According to PBEsol, ordered PbS0.5Se0.5 in No. 166 has a formation energy of -0.54 eV/atom.
At the LDA level, a neutral Ge vacancy (site 1 of 3) in SiGe3S4Se4 in P1 (36-atom cell) shows a mean outward shift of the defect site's first shell of neighbours of -0.550 Å and a largest shift of a host atom of 1.627 Å.
At the PBE level, Cl substituting for O (next to 1 Ta) in Ba2ScTaO6 in P4/mmm (1 in 24) (remark: doubtful) shows a net spin moment of the cell of 0.111 μB and a largest spin moment on one atom of 0.011 μB.
At the PBE level, neutral interstitial N in InN4Sc2Y in No. 119 (32-atom supercell, referenced to the pure elements) shows a formation energy of 2.59 eV.